According to PET-MAD-S 1.6 (machine-learned potential), KAgLa2Cd2F12 (space group P-6) has a shear modulus (Hill average) of 24.85 GPa, a Young's modulus (Hill average) of 68.02 GPa, an elastic constant C11 of 118.8 GPa, an elastic constant C12 of 75.41 GPa, an elastic constant C13 of 64.42 GPa and an elastic constant C33 of 131.7 GPa.

At the r²SCAN level, a (101̄0) slab of Sc₆WSb₂ (space group No. 189) (13.1 Å thick layer) shows a mean distance to the nearest neighbour of 2.864 Å, a distance between the film's outermost nuclei of 11.20 Å and a shortest distance between two atoms of 2.733 Å.